Mg_6 on Si(100)-(2×1) fully terminated by H at one H per dimer atom, lowest form found, unreacted with the surface / rev-vdW-DF2 (remark: the same calculation in r2SCAN+rVV10 missed its lab check; includes a change of depth between the clusters; a larger cell may hold a lower, longer shape; rests on an intact structure that is metastable against reacting with the surface) / energy to split into adsorbed clusters of 4 and 2 atoms 0.60 eV / energy to split into adsorbed clusters of 3 and 3 atoms 0.51 eV
Pd_6/θ-TaN(0001) with 1 ML NH occupying the next N sites, lowest form found, unreacted with the surface / RPBE (remark: the same calculation in r2SCAN+rVV10 missed its lab check; a larger cell may hold a lower, longer shape; rests on an intact structure that is metastable against reacting with the surface; an idealized termination) / energy to split into adsorbed clusters of 4 and 2 atoms 2.39 eV